Task: estimate the HSE06 ΔSCF on r2SCAN+rVV10 geometries result for a Cl atom (bonded to Cl; accepting an H bond from N) of intact adsorbed Cl2 on amorphous Si3N4 with 4.3 NH2 and 4.3 NH per nm² (coverage 0.86 per nm²) (remark: its lab check passed, but had no case like this; one small patch, and a learned potential made the glass; the surface is metastable, as it has a lower form; less sure, as electrons probably drifted into a level that the hole pulls down).
Answer: core-level Cl 2p3/2 binding energy (from the vacuum level of the adsorbate-free surface, calibrated to one measured line) 202.09 eV

Q: What does r2SCAN ΔSCF on r2SCAN+rVV10 geometries give for a Cl atom (in Cl2MoO; bonded to Mo; accepting an H bond from O; one of 2 alike) of the adsorbed product of the step O-H* + O-MoOCl3* → (O)2MoOCl2* + HCl (earlier: MoOCl4 binds at O-H and loses Cl as HCl) on OH-terminated amorphous SiO2 (4.1 OH nm⁻²) (adsorbed at an areal density of 0.69/nm²) (remark: its lab check passed, but had no case like this; one small patch, and a learned potential made the glass; the surface is metastable, as it has a lower form; the product may have lower forms)?
A: The core-level Cl 2p3/2 binding energy (from the vacuum level of the adsorbate-free surface, calibrated to one measured line) is 205.00 eV.

Task: estimate the PBEsol ΔSCF on r2SCAN+rVV10 geometries result for a Cl atom (bonded to Hf, and to Cu of the surface) of intact adsorbed HfCp2Cl2 on bare Cu(111) (coverage 1.14 per nm²) (remark: its lab check passed, but had no case like this).
Answer: core-level Cl 2p3/2 binding energy (from the Fermi level, calibrated to one measured line) 198.87 eV

Q: What does RPBE ΔSCF on r2SCAN+rVV10 geometries give for a Cl atom (bonded to Ge; one of 4 alike) of gaseous germanium tetrachloride (GeCl4) (free molecule)?
A: The core-level Cl 2p3/2 binding energy (from the vacuum level, calibrated to one measured line) is 206.41 eV and the core-level Cl 2p3/2 binding-energy shift (relative to Cl bonded to H in gaseous HCl) is -0.98 eV.

Task: estimate the r2SCAN ΔSCF on r2SCAN+rVV10 geometries result for a Cl atom (in Cl3Ti; bonded to Ti; accepting an H bond from N; Cl-Ti 2.31 Å; one of 2 alike) of the adsorbed product of the step N-H* + TiCl4 → N-TiCl3* + HCl on NH-terminated TiN(111) (1 ML of NH on the sites of the next N layer) (adsorbed at an areal density of 1.08/nm²) (remark: its lab check passed, but had no case like this; an idealized termination; the product may have lower forms).
Answer: core-level Cl 2p3/2 binding energy (from the Fermi level, calibrated to one measured line) 197.92 eV

Task: estimate the r2SCAN ΔSCF on r2SCAN+rVV10 geometries result for a Cl atom (bonded to 3 Rh of the surface; one of 2 alike) of reacted SOCl2 (split into OS (on Rh) and 2 × Cl (on Rh)) on bare Rh(111) (coverage 1.01 per nm²) (remark: other products may be lower).
Answer: core-level Cl 2p3/2 binding energy (from the Fermi level, calibrated to one measured line) 198.56 eV

Task: estimate the RPBE ΔSCF on r2SCAN+rVV10 geometries result for a Cl atom (in Cl3Ti; bonded to Ti, and to Ru of the surface; one of 2 alike) of the adsorbed product of the step TiCl4 → TiCl3* + Cl* on Ru(0001) with a quarter monolayer of atomic oxygen adsorbed at hcp hollows in a (2×2) arrangement (adsorbed at an areal density of 0.99/nm²) (remark: its lab check passed, but had no case like this; the product may have lower forms).
Answer: core-level Cl 2p3/2 binding energy (from the Fermi level, calibrated to one measured line) 198.21 eV

Task: estimate the r2SCAN ΔSCF on r2SCAN+rVV10 geometries result for a Cl atom (in ClGa; bonded to Ga) of reacted GaCl3 (split into ClGa (on Ru) and 2 × Cl (on Al and Ru)) on bare RuAl(110) surface (adsorbed at an areal density of 1.00/nm²) (remark: its lab check passed, but had no case like this; other products may be lower; a charge-transfer final state, so the main line may lie higher).
Answer: core-level Cl 2p3/2 binding energy (from the Fermi level, calibrated to one measured line) 198.32 eV

Q: What does HSE06 ΔSCF on r2SCAN+rVV10 geometries give for a Cl atom (in AlCl2; bonded to Al, and to Zn of the surface) of the adsorbed product of the step O-H* + AlCl3 → O-AlCl2* + HCl on hydroxyl-terminated wurtzite ZnO(0001) with bridging OH at a surface density of 5.6 nm⁻² (adsorbed at an areal density of 0.92/nm²) (remark: its lab check passed, but had no case like this; the slab has an unscreened polarization field; the slab's own field lowers the top's lines by roughly 0.2 eV against the substrate's; the product may have lower forms)?
A: The core-level Cl 2p3/2 binding energy (from the vacuum level of the adsorbate-free surface, calibrated to one measured line) is 202.68 eV.

Task: estimate the r2SCAN ΔSCF on r2SCAN+rVV10 geometries result for a Cl atom (bonded to Zr) of intact adsorbed ZrCl4 on bare Pnma-NiSi(010) (shortest cell edge along b) (adsorbed at an areal density of 0.89/nm²) (remark: its lab check passed, but had no case like this; the thin slab distorts; the surface is metastable, as it has a lower form; a bond of the surface opens).
Answer: core-level Cl 2p3/2 binding energy (from the Fermi level, calibrated to one measured line) 198.19 eV

Q: What does HSE06 ΔSCF on r2SCAN+rVV10 geometries give for a Cl atom (bonded to Ga of the surface) of the adsorbed product of the step HfCl4 → HfCl3* + Cl* on bare GaN(10-10) surface (adsorbed at an areal density of 1.01/nm²) (remark: its lab check passed, but had no case like this; the product may have lower forms)?
A: The core-level Cl 2p3/2 binding energy (from the vacuum level of the adsorbate-free surface, calibrated to one measured line) is 203.00 eV.

Task: estimate the RPBE ΔSCF on r2SCAN+rVV10 geometries result for a Cl atom (in BCl2; bonded to B, and to Mo of the surface) of the adsorbed product of the step BCl3 → BCl2* + Cl* on uncovered (110) face of molybdenum (adsorbed at an areal density of 0.89/nm²) (remark: its lab check passed, but had no case like this; the product may have lower forms).
Answer: core-level Cl 2p3/2 binding energy (from the Fermi level, calibrated to one measured line) 199.27 eV

Task: estimate the PBEsol ΔSCF on r2SCAN+rVV10 geometries result for a Cl atom (in AlCl3; bonded to Al, and to Ti of the surface; one of 3 alike) of reacted AlCl3 (inserted into a surface bond) on bare C54-TiSi2(001) (coverage 0.64 per nm²) (remark: its lab check passed, but had no case like this; the thin slab distorts; the surface is metastable, as it has a lower form; other products may be lower).
Answer: core-level Cl 2p3/2 binding energy (from the Fermi level, calibrated to one measured line) 199.35 eV

Q: What does PBEsol ΔSCF on r2SCAN+rVV10 geometries give for a Cl atom (bonded to Hf, and to Hf of the surface; accepting an H bond from O; one of 2 alike) of intact adsorbed HfCl4 on (-111)-oriented monoclinic HfO2 after surface hydroxylation (2.3 × 10¹⁴ terminal and 2.3 × 10¹⁴ bridging OH groups/cm²) (adsorbed at an areal density of 0.76/nm²) (remark: its lab check passed, but had no case like this; partly dissociated, with a bond stretched by over 18%; at best metastable, as a reacted form is lower; a bond of the surface opens)?
A: The core-level Cl 2p3/2 binding energy (from the vacuum level of the adsorbate-free surface, calibrated to one measured line) is 203.75 eV.

Q: What does PBEsol ΔSCF on r2SCAN+rVV10 geometries give for a Cl atom (bonded to Si, and to Mg of the surface; Cl-Si 2.27 Å, Cl-surface Mg 2.55 Å; one of 2 alike) of intact adsorbed Si2Cl6 on bare MgO(100) surface (adsorbed at an areal density of 0.71/nm²) (remark: its lab check passed, but had no case like this; a bond of the surface opens)?
A: The core-level Cl 2p3/2 binding energy (from the vacuum level of the adsorbate-free surface, calibrated to one measured line) is 203.36 eV.

Task: estimate the HSE06 ΔSCF on r2SCAN+rVV10 geometries result for a Cl atom (bonded to Si of the surface) of reacted PCl3 (split into Cl2P (on Si) and Cl (on Si)) on hydrogen-passivated Si(100)-2×1 surface with a single H on every dimer atom (adsorbed at an areal density of 0.85/nm²) (remark: its lab check passed, but had no case like this; other products may be lower).
Answer: core-level Cl 2p3/2 binding energy (from the vacuum level of the adsorbate-free surface, calibrated to one measured line) 203.91 eV

Q: What does r2SCAN ΔSCF on r2SCAN+rVV10 geometries give for a Cl atom (bonded to Al; accepting 2 H bonds from O; one of 2 alike) of intact adsorbed AlMeCl2 on hydroxylated α-Al2O3(0001) surface with 15.3 bridging OH groups per nm² (adsorbed at an areal density of 0.73/nm²) (remark: its lab check passed, but had no case like this)?
A: The core-level Cl 2p3/2 binding energy (from the vacuum level of the adsorbate-free surface, calibrated to one measured line) is 203.42 eV.

Task: estimate the r2SCAN ΔSCF on r2SCAN+rVV10 geometries result for a Cl atom (bonded to Ta; Cl-Ta 2.34 Å) of intact adsorbed TaCl5 on Ir(111), with a quarter layer of O in fcc hollows (2×2) (coverage 0.98 per nm²) (remark: its lab check passed, but had no case like this; at best metastable, as a reacted form is lower; a bond of the surface opens).
Answer: core-level Cl 2p3/2 binding energy (from the Fermi level, calibrated to one measured line) 197.47 eV

Task: estimate the r2SCAN ΔSCF on r2SCAN+rVV10 geometries result for a Cl atom (bonded to Al of the surface) of reacted MoO2Cl2 (split into ClMoO2 (on Al and N) and Cl (on Al)) on bare AlN(10-10) surface (adsorbed at an areal density of 1.08/nm²) (remark: its lab check passed, but had no case like this; other products may be lower).
Answer: core-level Cl 2p3/2 binding energy (from the vacuum level of the adsorbate-free surface, calibrated to one measured line) 202.79 eV

Task: estimate the r2SCAN ΔSCF on r2SCAN+rVV10 geometries result for a Cl atom (bonded to Hf; one of 2 alike) of intact adsorbed HfCl4 on adsorbate-free CoSi2(111) cut to expose an intact Si-Co-Si sandwich layer (adsorbed at an areal density of 0.91/nm²) (remark: its lab check passed, but had no case like this; at best metastable, as a reacted form is lower).
Answer: core-level Cl 2p3/2 binding energy (from the Fermi level, calibrated to one measured line) 198.24 eV

Task: estimate the PBEsol ΔSCF on r2SCAN+rVV10 geometries result for a Cl atom (bonded to Ge of the surface) of reacted BCl3 (split into BCl2 (on Ge) and Cl (on Ge)) on unpassivated germanium (100) in the p(2×2) tilted-dimer structure (adsorbed at an areal density of 0.78/nm²) (remark: its lab check passed, but had no case like this; other products may be lower).
Answer: core-level Cl 2p3/2 binding energy (from the vacuum level of the adsorbate-free surface, calibrated to one measured line) 203.06 eV

Q: What does HSE06 ΔSCF on r2SCAN+rVV10 geometries give for a Cl atom (in Cl2HSi; bonded to Si) of reacted SiHCl3 (split into Cl2HSi (on O and Zn) and Cl (on Ga)) on pristine surface of amorphous InGaZnO4 (adsorbed at an areal density of 0.86/nm²) (remark: its lab check passed, but had no case like this; one small patch, and a learned potential made the glass; other products may be lower)?
A: The core-level Cl 2p3/2 binding energy (from the vacuum level of the adsorbate-free surface, calibrated to one measured line) is 205.88 eV.

Task: estimate the HSE06 ΔSCF on r2SCAN+rVV10 geometries result for a Cl atom (in Cl3Si; bonded to Si, and to Zr of the surface; one of 2 alike) of the adsorbed product of the step O-H* + SiCl4 → O-SiCl3* + HCl on hydroxylated m-ZrO2(-111) slab with 4.5 bridge-bonded OH per nm² of surface (adsorbed at an areal density of 0.75/nm²) (remark: its lab check passed, but had no case like this; the product may have lower forms).
Answer: core-level Cl 2p3/2 binding energy (from the vacuum level of the adsorbate-free surface, calibrated to one measured line) 205.08 eV

Q: What does PBEsol ΔSCF on r2SCAN+rVV10 geometries give for a Cl atom (bonded to B; one of 3 alike) of gaseous boron trichloride (BCl3) (isolated molecule)?
A: The core-level Cl 2p3/2 binding energy (from the vacuum level, calibrated to one measured line) is 206.87 eV and the core-level Cl 2p3/2 binding-energy shift (relative to Cl bonded to H in gaseous HCl) is -0.52 eV.